{"formula": "Ti₃B₄", "sg": "Immm", "xc": "phonons alone in r2SCAN, at 300 K", "mean free path of electrons at 300 K in r2SCAN [nm]": 11.9}
{"formula": "SrMgIn₃", "sg": "I4̄m2", "xc": "phonons alone in r2SCAN, at 300 K", "mean free path of electrons at 300 K in r2SCAN [nm]": 14.3}
{"formula": "Ta₅N₆", "sg": "P6₃/mcm", "xc": "phonons alone in r2SCAN, at 300 K", "mean free path of electrons at 300 K in r2SCAN [nm]": 1.4}
{"formula": "HoPt₂Si", "sg": "Pnma", "xc": "phonons alone in r2SCAN, at 300 K", "mean free path of electrons at 300 K in r2SCAN [nm]": 4.3}